First-principles data

## alpha-quartz SiO$_{2}$ (space group P3$_{1}$21), gallium atom occupying a silicon lattice site ($\mathrm{Ga_{Si}}$), substitution level 1/9
hybrid DFT (HSE06) results
computed maximum gap around the Fermi energy: 6.306 eV
computed ε(lowest unoccupied) − ε(highest occupied): 0.246 eV
total magnetization of the cell: 1 Bohr magnetons
largest local magnetic moment (spin contribution): 0.285 Bohr magnetons
measured: undoped SiO2 (quartz, P3121): band gap 9.0 eV (approximate)